Calculated properties

a-SiO2 at a surface coverage of 4.1 OH/nm², reaction O-H* + Zr(NMe2)4 → O-Zr(NMe2)3* + HNMe2 (first ligand exchange), 1.45 nm² cell by HSE06-D3(BJ)//r²SCAN+rVV10 with a ωB97M-V cluster correction (remark: not checked against measurements; one patch of a glass that a learned potential made) → ΔE_ads of the pre-reaction complex (negative when bound) -1.26 eV
gaseous GeCl4(py), name: tetrachloro(pyridine)germanium by G0W0@ωB97X-D3(BJ)//ωB97X-D3(BJ) (remark: not checked against measurements) → negative of the energy of occupied level 25 relative to vacuum, counted from the highest, degenerate levels grouped 26.1 eV, negative of the energy of occupied level 26 relative to vacuum, counted from the highest, degenerate levels grouped 30.1 eV